## reaction HCOOH* → HCO* + OH* on Ru(0001) precovered with 1.9 (MeCp) per nm², 1.59 nm² cell
rev-vdW-DF2 results
remark: this method missed its lab check on clean surfaces' barriers; an adsorbed state may be short-lived
reverse activation barrier from the separately adsorbed products: 0.94 eV

## the reaction SiH4* → SiH3* + H* on Mo(321) precovered with 5.4 Si per nm², 1.11 nm² cell
optB88-vdW//rev-vdW-DF2 results
remark: the same calculation in rev-vdW-DF2 missed its lab check on clean surfaces' barriers; an adsorbed state may be short-lived
reverse activation barrier from the separately adsorbed products: 0.88 eV